formula & case & method & remark & result \\
\hline
Zn(C2H5)2(ads) → Zn(C2H5)(ads) + C2H5(ads) on Cp-precovered Mo(110) (2.3 (Cp) per nm²) & supercell area of 1.75 nm² & harmonic transition-state theory on RPBE//rev-vdW-DF2 & no saddle was found on the path; may be too fast, as any rise to the separated fragments isn't counted; the reactant is unbound in this method, so this means little & log10 of the rate constant of the forward reaction in s⁻¹ at 200 °C 11.8; log10 of the rate constant of the forward reaction in s⁻¹ at 300 °C 12.1; log10 of the rate constant of the forward reaction in s⁻¹ at 400 °C 12.4 \\
second transition state in the aqueous cleavage of the Si-O bond of SiF3-OSn(OH)3 (a cluster model of a silicate of Sn) by F⁻ & 3 further explicit waters, etchant at 1 mol/L, associative path; at this point: 2 H transfers & ωB97M-V/SMD//B3LYP-D4 & - & Wiberg bond index (WBI) for the Si-O bond to the departing group 0.74; partial charge on the central Si from IAO population analysis 2.03 e; intrinsic atomic orbital (IAO) charge of the departing oxygen -0.97 e \\
amorphous In-Zn oxide (In:Zn = 2:1) & O atom (bonded to 3 In; 3.96 Å from the defect) at an O vacancy with one H 4.4 Å away (charge -1; as H on metal; the missing O was bonded to 2 In and 2 Zn; the metals nearest to the vacant site are In at 1.8 Å, In at 2.0 Å, Zn at 2.2 Å, Zn at 3.2 Å and In at 3.5 Å) & r2SCAN & not checked against measurements; a learned potential made the glass; the structure isn't a minimum in HSE06; it may ionize in a larger cell; metals trap two of the electrons, and in HSE06 such forms are almost never as stable as charge +1; without the cell's charged background, about 0.2 eV higher per unit of positive charge; with the core hole its sign may differ & O 1s binding energy shift without final-state effects, relative to the O average in the defect-free film 0.54 eV; initial-state O 1s core-level shift (CLS) from the same atom's binding energy in the pristine structure -0.04 eV \\
NH3-aided aqueous reaction of water with the SiGe model cluster Si(GeH3)3-GeH3 that breaks the Si–Ge bond & 3 extra explicit H2O, [etchant] = 1 M, associative pathway & r2SCAN-D4/SMD//B3LYP-D4 & this method missed its lab check; ωB97M-V's barriers for Ge and SiGe are far above those from measured etch rates & ΔG‡ at 25 °C (maximum rise in G from the reactants or any prior minimum) 83.5 kJ mol⁻¹; log10(k_Eyring/s⁻¹) per bond at 25 °C with 1 mol/L etchant -1.8 \\